compound & case & method & remark & overall free-energy barrier ΔG‡ (25 °C, largest climb from the reactants or any earlier minimum) [kJ/mol] & per-bond log10 TST rate (rate in s⁻¹) for 1 M etchant at T = 25 °C \\
\hline
Si-Si scission by F⁻(aq) (Si model cluster: SiH(OH)$_{2}$-SiH$_{3}$) & 3 additional explicit water molecules, 1 M etchant, associative mechanism & ωB97M-V/C-PCM//B3LYP-D4 & this method missed its lab check & 31.4 & 7.3 \\